rVV10 run on C12H6N2O2S2 (P2_1/c, no. 14) finished: calculated Eg (direct) = 0.962 eV
CAM-B3LYP+SOC run on C4Br2F6Te (C2/c, no. 15) finished: calculated Eg (direct) = 6.427 eV
r2SCANh run on K4Pt2Te3Se (Cm, no. 8) finished: calculated Eg (direct) = 1.998 eV
PBEsol run on Ag4Cd2SiGeSe4Te4 (C2, no. 5) finished: calculated Eg (direct) = 0.207 eV